Simulation summary

β-phase ZrF4(100), ligand transfer F* + TiCl4 → Cl* + TiFCl3, which hands Cl to a top Zr atom (originally bonded to 6 F), surface area of 1.54 nm² per cell | ωB97M-V//r²SCAN+rVV10 (remark: not checked against measurements) | energy of adsorption before the reaction step (negative if bound): -0.94 eV | reaction energy from the separated reactants to the separated products: 0.03 eV | energy change from the separated reactants to the products as adsorbed, desorption not included: -0.58 eV | product desorption energy: 0.61 eV
GaN(10-10) surface without adsorbates, reaction AsH3(g) → AsH2* + H* (dissociative adsorption; AsH2 goes to the Ga atom and H to the N atom) at two bonded surface atoms (bare Ga and bare N), A = 1.32 nm² per surface cell | HSE06-D3(BJ)//r²SCAN+rVV10 (remark: not checked against measurements) | energy of adsorption before reaction, with negative values for bound states: -1.01 eV | energy of the product relative to the separated reactants: -2.75 eV
(0001) face of beta-Si3N4 carrying 6.0 NH2 and 6.0 NH groups per square nanometer, etch step (*N)2(*NH)GeF + HF(g) → (*N)2GeF2···*NH2 (HF adding across the Ge-N back bond (to *NH); Ge in place of the reacting Si atom), simulation cell of 1.50 nm² | r²SCAN+rVV10 (remark: not checked against measurements) | energy change on adsorption of the intact reactant (negative if bound): -0.78 eV | E(product) − E(separated reactants): -0.23 eV
dimerized Si(100)-(2×1), θ(H) = 1 ML, one H on every dimer atom, reaction Si-H* + Si(nPr)Cl3 → Si-Si(nPr)Cl2* + HCl (ligand exchange on a hydrogen-ended surface), A = 1.18 nm² per surface cell | RPBE//r²SCAN+rVV10 (remark: not checked against measurements) | energy of adsorption before reaction, with negative values for bound states: 0.24 eV | reaction energy from separated reactants to separated products: 1.11 eV | E_rxn with the gaseous product still adsorbed, relative to the separated reactants: 1.12 eV | desorption energy of the gaseous product: -0.02 eV
α-cristobalite SiO2(101) surface with a single-silanol density of 4.9 nm⁻², reaction O-SiMe3* + [AlMe2(OiPr)]2 → O-Al2Me3(OiPr)2* + SiMe4 (inhibitor's displacement; following O-H* + SiMe3(NMe2) → O-SiMe3* + HNMe2; the grafted Si is bonded to one O of the surface), A = 1.63 nm² per surface cell | HSE06-D3(BJ)//r²SCAN+rVV10 (remark: not checked against measurements) | energy of adsorption before reaction, with negative values for bound states: -1.02 eV | reaction energy from separated reactants to separated products: -0.97 eV | E_rxn at the most stable site found (separated products vs. separated reactants): -1.10 eV | E_rxn with the gaseous product still adsorbed, relative to the separated reactants: -1.36 eV | desorption energy of the gaseous product: 0.39 eV
clean Si(001)-2×1, with one P atom in the nearest like top site that isn't bonded to the site, reaction SiH2Cl2(g) → SiHCl2* + H* (dissociative adsorption) at the two atoms of one dimer (bare Si and bare Si), 2.36 nm² cell | r²SCAN+rVV10 (remark: not checked against measurements) | energy of adsorption before reaction, with negative values for bound states: -0.46 eV | energy of the product relative to the separated reactants: -2.42 eV
(2×1) Ge(100) with one chlorine atom chemisorbed on each atom of the surface dimers, etch step (*Ge)2(*GeCl)GeCl + MeOH(g) → (*Ge)2(*GeCl)Ge(OCH3) + HCl(g) (MeOH replacing Cl), simulation cell of 1.28 nm² | HSE06-D3(BJ)//r²SCAN+rVV10 with a CCSD(T) cluster correction (remark: not checked against measurements) | energy change on adsorption of the intact reactant (negative if bound): -0.30 eV | reaction energy from separated reactants to separated products: 0.41 eV | energy of reaction from infinitely separated reactants to surface-bound products prior to desorption: 0.18 eV | desorption energy of the gas-phase product: 0.23 eV
otherwise H-covered Si(001)-2×1, with one Sn atom in the nearest like top site that isn't bonded to the site, reaction Ge2H6(g) → GeH3* + GeH3* (dissociative adsorption) at the two atoms of one dimer (bare Si and bare Si), 2.36 nm² cell | r²SCAN+rVV10 (remark: not checked against measurements) | energy of adsorption before reaction, with negative values for bound states: -0.51 eV | energy of the product relative to the separated reactants: -2.67 eV
hydroxylated monoclinic HfO2(-111), with 2.3 terminal OH and 2.3 bridging OH per nm², etch step HBr(g) → Br (on 1 Hf) + H (on 1 O) (HBr splitting its H-Br bond, starting over Hf and O), 1.31 nm² cell | HSE06-D3(BJ)//r²SCAN+rVV10 (remark: not checked against measurements) | energy of adsorption before the reaction step (negative if bound): -0.65 eV | E(product) − E(separated reactants): -1.82 eV
α-phase Al2O3(0001) surface after hydroxylation, with an areal density of bridging OH of 15.3 nm⁻², reaction O-H* + CoCp2 → O-Co(C5H5)* + CpH (first ligand exchange), A = 1.37 nm² per surface cell | HSE06-D3(BJ)//r²SCAN+rVV10 (remark: not checked against measurements) | energy of adsorption before reaction, with negative values for bound states: -0.84 eV | E_rxn with the gaseous product still adsorbed, relative to the separated reactants: 1.03 eV
clean Si(001)-(2×1) with its surface layer replaced by Ge, reaction GeH4(g) → GeH3* + H* (dissociative adsorption) at the two atoms of one dimer (bare Ge and bare Ge), A = 2.36 nm² per surface cell | RPBE//r²SCAN+rVV10 (remark: not checked against measurements) | energy of adsorption before reaction, with negative values for bound states: 0.03 eV | energy of the product relative to the separated reactants: -1.03 eV
clean CoSi2(111) surface terminated by a Si-Co-Si trilayer, etch step HF(g) → F (on 1 Si) + H (on 1 Co and 1 Si) (HF breaking its H-F bond), surface area of 1.10 nm² per cell | RPBE//r²SCAN+rVV10 (remark: not checked against measurements) | energy of adsorption before the reaction step (negative if bound): -0.09 eV | E(product) − E(separated reactants): -1.19 eV